Simulation summary

NaCaMgHfCo3Si3 in P4/nmm
functional: r2SCAN+rVV10
heat of formation: -0.47 eV atom⁻¹